Task: estimate the DFT (r2SCAN) result for ScCuSSe (C2/m).
Answer: hole mass (harmonic mean over directions) 0.371 m_e

Q: What does DFT-PBEsol give for Ca<sub>5</sub>Mg<sub>3</sub>C<sub>16</sub> (#69)?
A: The hole mass (harmonic mean over directions) is 1.845 m_e.